Simulation summary

Crystal & Symmetry & Theory & Hill-averaged shear modulus G$_H$ [GPa] & VRH-averaged elastic modulus E [GPa] & Hill-averaged Poisson ratio & Longitudinal acoustic velocity (polycrystalline average) [km/s] & Transverse elastic wave velocity in the polycrystal [km/s] & θ$_D$^el [K] \\
\hline
Cs$_2$SrMg$_2$S$_4$ & No. 12 & SevenNet-l3i5 (machine-learned potential) & 12.68 & 32.30 & 0.273 & 3.574 & 1.996 & 211.2 \\